DFT results

[DFT-PBEsol] rhodium monoboride (I4_1md): ab-plane ρ × λ = 18.09 10⁻¹⁶ Ω m², ρ × λ parallel to the c axis = 18.96 10⁻¹⁶ Ω m²
[DFT-r2SCAN] TiPdPtAu (I-4m2): ab-plane ρ × λ = 18.78 10⁻¹⁶ Ω m², ρ × λ parallel to the c axis = 11.47 10⁻¹⁶ Ω m²
[DFT-PBEsol] silver aluminum telluride (R-3m), at the lattice parameters of InAlTe2: ab-plane ρ × λ = 24.70 10⁻¹⁶ Ω m², ρ × λ parallel to the c axis = 33.41 10⁻¹⁶ Ω m²
[DFT-PBEsol] HfTiMoNi (P4mm), on the lattice of HfTiMoPd: ab-plane ρ × λ = 9.009 10⁻¹⁶ Ω m², ρ × λ parallel to the c axis = 16.64 10⁻¹⁶ Ω m²
[DFT-PBEsol] Y2RuNi (P4/mmm): ab-plane ρ × λ = 33.30 10⁻¹⁶ Ω m², ρ × λ parallel to the c axis = 12.93 10⁻¹⁶ Ω m², Poisson's ratio (Voigt–Reuss–Hill average) = 0.308, longitudinal wave speed cL in a polycrystal = 4.783 km s⁻¹, polycrystalline shear wave velocity = 2.521 km s⁻¹, ΘD (elastic) = 315.9 K
[DFT-r2SCAN] TaNbMoRh (P4mm): ab-plane ρ × λ = 9.098 10⁻¹⁶ Ω m², ρ × λ parallel to the c axis = 10.43 10⁻¹⁶ Ω m²
[DFT-PBEsol] CaZnSi (I4_1md): ab-plane ρ × λ = 14.64 10⁻¹⁶ Ω m², ρ × λ parallel to the c axis = 39.00 10⁻¹⁶ Ω m², Poisson's ratio (Voigt–Reuss–Hill average) = 0.249, longitudinal wave speed cL in a polycrystal = 5.628 km s⁻¹, polycrystalline shear wave velocity = 3.252 km s⁻¹, ΘD (elastic) = 392.6 K
[DFT-r2SCAN] PtCd2In (P4/mmm): ab-plane ρ × λ = 10.18 10⁻¹⁶ Ω m², ρ × λ parallel to the c axis = 10.50 10⁻¹⁶ Ω m²
[DFT-PBEsol] niobium arsenide (P4/nmm), at the lattice parameters of HfAs: ab-plane ρ × λ = 6.478 10⁻¹⁶ Ω m², ρ × λ parallel to the c axis = 23.61 10⁻¹⁶ Ω m²
[DFT-PBEsol] In2Pd3Zn (P4/mmm): ab-plane ρ × λ = 8.909 10⁻¹⁶ Ω m², ρ × λ parallel to the c axis = 12.05 10⁻¹⁶ Ω m², Poisson's ratio (Voigt–Reuss–Hill average) = 0.386
[DFT-PBEsol] BaScCu2Si2 (P-3m1): ab-plane ρ × λ = 18.97 10⁻¹⁶ Ω m², ρ × λ parallel to the c axis = 31.58 10⁻¹⁶ Ω m², Poisson's ratio (Voigt–Reuss–Hill average) = 0.235, longitudinal wave speed cL in a polycrystal = 5.280 km s⁻¹, polycrystalline shear wave velocity = 3.106 km s⁻¹, ΘD (elastic) = 381.1 K
[DFT-PBEsol] CaZrTiPt2 (I-4m2): ab-plane ρ × λ = 23.10 10⁻¹⁶ Ω m², ρ × λ parallel to the c axis = 15.68 10⁻¹⁶ Ω m², Poisson's ratio (Voigt–Reuss–Hill average) = 0.357, longitudinal wave speed cL in a polycrystal = 4.359 km s⁻¹, polycrystalline shear wave velocity = 2.057 km s⁻¹, ΘD (elastic) = 249.1 K
[DFT-PBEsol] SrCa2LaNi (P4/mmm): ab-plane ρ × λ = 31.68 10⁻¹⁶ Ω m², ρ × λ parallel to the c axis = 20.60 10⁻¹⁶ Ω m², Poisson's ratio (Voigt–Reuss–Hill average) = 0.251, longitudinal wave speed cL in a polycrystal = 3.861 km s⁻¹, polycrystalline shear wave velocity = 2.226 km s⁻¹, ΘD (elastic) = 225.7 K
[DFT-PBEsol] B2 ruthenium aluminide, uniaxial strain ∥ [111]: -1.5%: ab-plane ρ × λ = 5.524 10⁻¹⁶ Ω m², ρ × λ parallel to the c axis = 5.444 10⁻¹⁶ Ω m², strain energy = 3.344 meV atom⁻¹, uniaxial stress (tension positive) = -5.558 GPa
[DFT-r2SCAN] Pt2LiB (P-3m1): ab-plane ρ × λ = 13.79 10⁻¹⁶ Ω m², ρ × λ parallel to the c axis = 32.20 10⁻¹⁶ Ω m²
[DFT-PBEsol] InSb2 (P-3m1): ab-plane ρ × λ = 8.888 10⁻¹⁶ Ω m², ρ × λ parallel to the c axis = 8.082 10⁻¹⁶ Ω m²
[DFT-PBEsol] fluorite-type cobalt disilicide, +2% equibiaxial strain in (001), other strain components zero: ab-plane ρ × λ = 9.279 10⁻¹⁶ Ω m², ρ × λ parallel to the c axis = 9.752 10⁻¹⁶ Ω m², strain energy = 12.57 meV atom⁻¹, direction-averaged in-plane stress σip (positive for tension) = 7.668 GPa
[DFT-r2SCAN] TaPtZn2 (P4mm): ab-plane ρ × λ = 18.50 10⁻¹⁶ Ω m², ρ × λ parallel to the c axis = 14.82 10⁻¹⁶ Ω m²
[DFT-PBEsol] Sc3ZrSn2 (P-4m2): ab-plane ρ × λ = 16.98 10⁻¹⁶ Ω m², ρ × λ parallel to the c axis = 40.19 10⁻¹⁶ Ω m², Poisson's ratio (Voigt–Reuss–Hill average) = 0.302, longitudinal wave speed cL in a polycrystal = 4.757 km s⁻¹, polycrystalline shear wave velocity = 2.531 km s⁻¹, ΘD (elastic) = 296.4 K
[DFT-PBEsol] LaSn2 (P-3m1): ab-plane ρ × λ = 11.90 10⁻¹⁶ Ω m², ρ × λ parallel to the c axis = 18.03 10⁻¹⁶ Ω m²
[DFT-PBEsol] Mg2MoPt3 (P4/mmm): ab-plane ρ × λ = 9.836 10⁻¹⁶ Ω m², ρ × λ parallel to the c axis = 16.77 10⁻¹⁶ Ω m², Poisson's ratio (Voigt–Reuss–Hill average) = 0.271, longitudinal wave speed cL in a polycrystal = 4.743 km s⁻¹, polycrystalline shear wave velocity = 2.656 km s⁻¹, ΘD (elastic) = 355.2 K
[DFT-r2SCAN] TaNbSn (I4mm): ab-plane ρ × λ = 19.28 10⁻¹⁶ Ω m², ρ × λ parallel to the c axis = 15.72 10⁻¹⁶ Ω m²
[DFT (LDA)] TaGe (P-6m2): ab-plane ρ × λ = 10.93 10⁻¹⁶ Ω m², ρ × λ parallel to the c axis = 11.91 10⁻¹⁶ Ω m²
[DFT-PBEsol] TiN (P63/mmc), started as P63/mmc: ab-plane ρ × λ = 9.503 10⁻¹⁶ Ω m², ρ × λ parallel to the c axis = 6.992 10⁻¹⁶ Ω m², energy difference ΔE vs. the rock salt (B1) structure = 144.6 meV atom⁻¹
[DFT-PBEsol] NiZn3 (I4/mmm): ab-plane ρ × λ = 8.829 10⁻¹⁶ Ω m², ρ × λ parallel to the c axis = 15.54 10⁻¹⁶ Ω m²
[BEEF-vdW] LaCuSb (P-6m2): ab-plane ρ × λ = 17.87 10⁻¹⁶ Ω m², ρ × λ parallel to the c axis = 17.60 10⁻¹⁶ Ω m²
[DFT-PBEsol] BaNi3Cu2 (P6/mmm): ab-plane ρ × λ = 18.32 10⁻¹⁶ Ω m², Poisson's ratio (Voigt–Reuss–Hill average) = 0.308, longitudinal wave speed cL in a polycrystal = 4.666 km s⁻¹, polycrystalline shear wave velocity = 2.457 km s⁻¹, ΘD (elastic) = 332.5 K
[DFT-r2SCAN] Sc2Ir (I4/mmm): ab-plane ρ × λ = 19.79 10⁻¹⁶ Ω m², ρ × λ parallel to the c axis = 8.062 10⁻¹⁶ Ω m²
[DFT-r2SCAN] TiAgZnGa (P4mm): ab-plane ρ × λ = 13.99 10⁻¹⁶ Ω m², ρ × λ parallel to the c axis = 15.04 10⁻¹⁶ Ω m²
[DFT-r2SCAN] Ti2MoNi (P4/mmm): ab-plane ρ × λ = 7.762 10⁻¹⁶ Ω m², ρ × λ parallel to the c axis = 15.25 10⁻¹⁶ Ω m²
[DFT-PBEsol] LaPd2Ag3 (P6/mmm): ab-plane ρ × λ = 30.00 10⁻¹⁶ Ω m², ρ × λ parallel to the c axis = 18.69 10⁻¹⁶ Ω m², Poisson's ratio (Voigt–Reuss–Hill average) = 0.328, longitudinal wave speed cL in a polycrystal = 4.238 km s⁻¹, polycrystalline shear wave velocity = 2.143 km s⁻¹, ΘD (elastic) = 267.1 K
[DFT-PBEsol] ZnScSe2 (P4/mmm), at the lattice parameters of MgScSe2: ab-plane ρ × λ = 12.95 10⁻¹⁶ Ω m², ρ × λ parallel to the c axis = 16.63 10⁻¹⁶ Ω m²